DFT results

* tetragonal ZrP2 (space group I4/mcm, No. 140): DFT-r2SCAN Zr-4d N(E_F) per eV per Zr atom 0.23, P-3p N(E_F) per eV per P atom 0.087
* tetragonal GdFeO4 (space group I4_1/amd, No. 141): r2SCAN+U shifted to the HSE06 gap theoretical offset of the absorption onset above the band gap 0.40 eV, photon energy at which the direct absorption coefficient reaches 10 μm⁻¹ 2.04 eV, direct absorption coefficient at 589 nm 19 per μm, ideal solar cell efficiency for a 0.5 μm thick absorber with direct absorption only 17.4 %
* monoclinic V8CN2 (space group C2/m, No. 12): DFT-r2SCAN formation energy from the elements -0.7 eV per atom
* orthorhombic Cs2CoRhS4 (space group Fddd, No. 70): r2SCAN+rVV10 average volume of cesium atoms by Bader partitioning 36.5 Å³, average volume of cobalt atoms by Bader partitioning 11.7 Å³, average volume of rhodium atoms by Bader partitioning 17.6 Å³, average volume of sulfur atoms by Bader partitioning 30.4 Å³
* Cs3Cd(NO3)I4 (space group Pnma): r2SCAN+rVV10 ΔE(VB1–VB2) 0.00 eV
* cubic Fe2NiAl (space group F-43m, No. 216): DFT-r2SCAN σ_abs/V for a small spherical nanoparticle in water at λ = 400–700 nm 15 μm²/μm³, σ_abs/V for a small spherical nanoparticle in water at λ = 700–1350 nm 6.0 μm²/μm³
* monoclinic Cu2Ga3 (space group C2/c, No. 15): DFT-r2SCAN ε″ (interband, 0.5 eV) 116, ε″ (interband, 0.75 eV) 67, ε″ (interband, 1 eV) 53, ε″ (interband, 1.25 eV) 50, ε″ (interband, 1.5 eV) 39, ε″ (interband, 2 eV) 26
* rhombohedral Ta3V8Ir (space group R3m, No. 160): DFT-r2SCAN avg. Bader charge (Ta) 0.39 e, avg. Bader charge (V) 0.10 e, avg. Bader charge (Ir) -1.97 e
* La4C2N5 (space group C2/m): DFT-r2SCAN mean atomic volume 15 Å3/atom
* Ba5Zn2Sn (space group I4/mcm): DFT-r2SCAN N(E_F) with SOC 0.67 per eV per atom
* KLiN2H4S2O6 (space group P21): DFT-r2SCAN ΔE(VB1–VB2) 0.00 eV
* orthorhombic BaSr2Ni (space group Pnna, No. 52): DFT-r2SCAN average volume of barium atoms by Bader partitioning 43.5 Å³, average volume of strontium atoms by Bader partitioning 43.1 Å³, average volume of nickel atoms by Bader partitioning 47.0 Å³